Compound & Symmetry & Case & Functional & Spin density integrated over the atom's Voronoi cell [electrons] \\
\hline
diamond cubic Si & - & pair made of the Cr interstitial and Al on a lattice site, charge +1, spin 2, about Cs symmetry, nucleus: Si with 3 Si at 2.34 to 2.39 Å, 1 Al at 2.47 Å and 1 Cr at 2.75 Å, 2.75 Å from the atom with the most spin & r²SCAN on HSE06 geometries & 0.065 \\
4H-SiC & P63mc & pair made of the F interstitial and a Si monovacancy, 4H polytype, charge -1, spin 1, on the hexagonal site of Si, about Cs symmetry, nucleus: Si with 4 C at 1.81 to 1.90 Å, 1.81 Å from the atom with the most spin, mean of 2 alike & PBEsol on HSE06 geometries & 0.010 \\